According to DFT (PBEsol), BST50 (BaSrTi2O6) [Fm-3m] (ε_biax = -2% in the (111) plane) has a mean electron mass of 0.53 m_e.

According to optB88-vdW, WMoS4 [P-6m2] (+2% [11-20] uniaxial strain, lateral dimensions fixed) has a mean electron mass of 0.68 m_e.

At the DFT-LDA level, manganese(II) iodide (MnI2) [C2/m] (remark: doubtful) shows a mean electron mass of 1.29 m_e.

According to PBE+D3(BJ), quartz (silica) [P3221] has a mean electron mass of 0.49 m_e. When SiO2 (amorphous) is measured, the electron mass is 0.5 m_e (film, tunnelling effective mass, thermally grown thin oxide, Fowler-Nordheim tunnelling).

According to DFT (PBEsol), HfGeO4 [P-4m2] has a mean electron mass of 0.24 m_e.

According to DFT-LDA, MgZn3O4 [P3m1] (ε_biax = -2% in the (0001) plane) has a mean electron mass of 0.20 m_e.

According to vdW-DF-C09, MoSeTe [Pm] ((001) in-plane biaxial strain of +1.6%, no out-of-plane cell relaxation) has a mean electron mass of 0.81 m_e.

According to DFT (PBEsol), HfZrO4 [P21/m] (+1.6% biaxial strain in the (001) plane, other dimensions held) has a mean electron mass of 0.85 m_e.

According to DFT (PBEsol), Sc3GaN4 [R-3m] (+2.25% uniaxial strain along [11-20]) (remark: doubtful: the gap is so narrow that the bands may be inverted) has a mean electron mass of 0.39 m_e.

At the DFT (r2SCAN) level, calcium fluoride (CaF2) [Pnnm] shows a mean electron mass of 0.60 m_e.

According to r²SCAN+SOC, calcium titanate (CaTiO3) [P4mm] (cell parameters taken from PbTiO3) (remark: doubtful) has a mean electron mass of 0.85 m_e.

According to DFT-LDA, SnGe3Se4 [Pm] (ε_biax = +1.5% in the (001) plane) has a mean electron mass of 0.37 m_e.

At the DFT (r2SCAN) level, La2LuAlO6 [C2/m] (+1.6% uniaxial strain along [001], other dimensions held) shows a mean electron mass of 1.12 m_e.

According to DFT (PBEsol), SnGe3O8 [Cmmm] (-4.5% uniaxial strain along [001]) has a mean electron mass of 0.20 m_e.

At the LAK level, GeSi5C6 [P31m] shows a mean electron mass of 0.37 m_e.

According to DFT-LDA, lead chloride (PbCl2) [P42/mnm] has a mean electron mass of 0.59 m_e.